First-principles data

GaSe, atomically thin sheet by MACE-MPA-0+D3(BJ) (machine-learned potential) => ΔEf -0.54 eV atom⁻¹